## orthorhombic Ni5HfO4(BO3)2 [No. 62]
r²SCAN+U results
electron occupation of the 3d subshell per nickel atom: 8.2
centre of gravity of the occupied Ni 3d states with respect to the top of the valence band: -2.79 eV
electron occupation of the 5d subshell per hafnium atom: 1.7
centre of gravity of the occupied Hf 5d states with respect to the top of the valence band: -4.40 eV
electron occupation of the 2p subshell per boron atom: 1.0
centre of gravity of the occupied B 2p states with respect to the top of the valence band: -5.57 eV

## monoclinic Ca8RhAg2 [No. 12]
r2SCAN meta-GGA results
mean atomic volume: 30.6 Å3/atom

## C20H16Br2 [P-1]
r²SCAN+rVV10 results
density of states effective mass for electrons: 2.8 m₀
effective density of states at the conduction band edge at 300 K: 1.2e+20 cm⁻³
energy separation to the next conduction band: 0.40 eV
hole effective mass: 5.8 m₀
density of states effective mass of holes: 6.1 m₀
effective DOS N_v (T = 300 K): 3.8e+20 cm⁻³

## monoclinic Ca2UHfN4 [No. 10]
r2SCAN meta-GGA results
net magnetization: 0.18 T
P(E_F): 44 %